a-InZnO (In:Zn = 2:1), In atom (bonded to 5 O; to 6 O without the defect; 2.48 Å from the defect) at an O vacancy (charge +2; the missing O was bonded to 3 In; nearest metals In at 2.4 Å, In at 2.5 Å, Zn at 2.8 Å, In at 3.2 Å and In at 3.4 Å) by r²SCAN (remark: such values missed their lab check, which had only other elements; a learned potential made the glass) → quadrupole coupling C_Q of ¹¹⁵In -178 MHz, field-gradient asymmetry η 0.48
In-Ga-Zn oxide (amorphous, 2:3:1 metal atomic ratio), In atom (bonded to 6 O; 3.13 Å from the defect) at interstitial H (charge -1; as a hydroxyl; nearest metals Ga at 2.3 Å, In at 2.7 Å, In at 2.8 Å, In at 3.1 Å and Ga at 3.2 Å) by LAK on r²SCAN geometries (remark: such values missed their lab check, which had only other elements; a learned potential made the glass; it may ionize in a larger cell; metals trap two of the electrons, and in HSE06 such forms are almost never as stable as charge +1) → quadrupole coupling C_Q of ¹¹⁵In 184 MHz
amorphous In2O3, In atom (bonded to 6 O; 3.88 Å from the defect) at interstitial H (charge +1; as a hydroxyl; nearest metals In at 2.4 Å, In at 2.4 Å, In at 2.5 Å, In at 2.7 Å and In at 3.5 Å) by LAK on r²SCAN geometries (remark: such values missed their lab check, which had only other elements; a learned potential made the glass; the structure isn't a minimum in HSE06; the sign means little, as η is near 1) → quadrupole coupling C_Q of ¹¹⁵In -150 MHz
In-Ga-Zn oxide (amorphous, 5:1:6 metal atomic ratio), In atom (with a share of the trapped electrons; neighbours O at 2.05, 2.18 and 2.21 Å; nearest metal In at 2.90 Å; 2.69 Å from the defect) at an O vacancy holding one H (charge -1; as H on metal; the missing O was bonded to 1 In and 2 Zn; nearest metals Zn at 1.9 Å, Zn at 2.0 Å, In at 2.4 Å, In at 2.7 Å and Zn at 2.8 Å) by LAK on r²SCAN geometries (remark: such values missed their lab check, which had only other elements; a learned potential made the glass; metals trap two of the electrons, and in HSE06 such forms are almost never as stable as charge +1) → quadrupole coupling C_Q of ¹¹⁵In -270 MHz, field-gradient asymmetry η 0.87
a-InGaO (In:Ga = 3:1), In atom (bonded to 6 O; 3.95 Å from the defect) at an O vacancy (charge +2; the missing O was bonded to 2 In and 2 Ga; nearest metals Ga at 2.0 Å, Ga at 2.1 Å, In at 2.6 Å, In at 2.7 Å and In at 3.6 Å) by LAK on r²SCAN geometries (remark: such values missed their lab check, which had only other elements; a learned potential made the glass) → quadrupole coupling C_Q of ¹¹⁵In 210 MHz
a-InGaO (In:Ga = 1:5), In atom (bonded to 6 O; 2.56 Å from the defect) at interstitial H (charge -1; as a hydroxyl; nearest metals Ga at 2.2 Å, In at 2.6 Å, Ga at 2.8 Å, Ga at 2.8 Å and Ga at 3.1 Å) by HSE06 on r²SCAN geometries (remark: such values missed their lab check, which had only other elements; a learned potential made the glass; metals trap two of the electrons, and in HSE06 such forms are almost never as stable as charge +1; includes a lasting rearrangement of the glass; the sign means little, as η is near 1) → quadrupole coupling C_Q of ¹¹⁵In 117 MHz
In-Ga-Zn oxide (amorphous, 10:1:1 metal atomic ratio), In atom (bonded to 5 O at 2.09 to 2.35 Å), defect-free, quenched sample 5 by HSE06 on r²SCAN geometries (remark: such values missed their lab check, which had only other elements; a learned potential made the glass) → quadrupole coupling C_Q of ¹¹⁵In -262 MHz
a-InZnO (In:Zn = 5:1), In atom (bonded to 6 O; 2.69 Å from the defect) at an O vacancy with one H 4.1 Å away (charge +1; as H on metal; the missing O was bonded to 4 In; the metals nearest to the vacant site are In at 2.2 Å, In at 2.3 Å, In at 2.5 Å, In at 2.7 Å and Zn at 2.9 Å) by r²SCAN (remark: such values missed their lab check, which had only other elements; a learned potential made the glass; the sign means little, as η is near 1) → quadrupole coupling C_Q of ¹¹⁵In 120 MHz, field-gradient asymmetry η 0.97
amorphous In-Ga-Zn oxide (In:Ga:Zn = 4:1:1), In atom (bonded to 6 O; 3.36 Å from the defect) at an O vacancy holding two H (charge 0; as two H on metals; the missing O was bonded to 3 In and 1 Zn; nearest metals In at 2.2 Å, Zn at 2.2 Å, In at 2.3 Å, In at 2.5 Å and Ga at 3.2 Å) by HSE06 on r²SCAN geometries (remark: such values missed their lab check, which had only other elements; a learned potential made the glass) → quadrupole coupling C_Q of ¹¹⁵In 248 MHz
In-Ga-Zn oxide (amorphous, 2:1:3 metal atomic ratio), In atom (bonded to 6 O; to 5 O without the defect; 2.67 Å from the defect) at interstitial H (charge +1; as a hydroxyl; nearest metals Zn at 2.4 Å, In at 2.5 Å, Zn at 2.7 Å, In at 2.7 Å and Ga at 3.0 Å) by r²SCAN (remark: such values missed their lab check, which had only other elements; a learned potential made the glass; includes a lasting rearrangement of the glass) → quadrupole coupling C_Q of ¹¹⁵In -265 MHz, field-gradient asymmetry η 0.84
In-Ga-Zn oxide (amorphous, 1:4:1 metal atomic ratio), In atom (bonded to 5 O; to 6 O without the defect; 2.48 Å from the defect) at an O vacancy (charge 0; the missing O was bonded to 1 In and 3 Ga; nearest metals Ga at 1.5 Å, Ga at 2.0 Å, Ga at 2.4 Å, In at 2.5 Å and Ga at 3.2 Å) by HSE06 on r²SCAN geometries (remark: such values missed their lab check, which had only other elements; a learned potential made the glass) → quadrupole coupling C_Q of ¹¹⁵In 215 MHz
In-Ga-Zn oxide (amorphous, 1:3:6 metal atomic ratio), In atom (bonded to 6 O; 2.98 Å from the defect) at interstitial H (charge -1; as a hydroxyl; nearest metals Ga at 2.5 Å, Zn at 2.5 Å, In at 3.0 Å, In at 3.0 Å and Ga at 3.0 Å) by r²SCAN (remark: such values missed their lab check, which had only other elements; a learned potential made the glass; it may ionize in a larger cell; metals trap two of the electrons, and in HSE06 such forms are almost never as stable as charge +1) → quadrupole coupling C_Q of ¹¹⁵In 154 MHz, field-gradient asymmetry η 0.87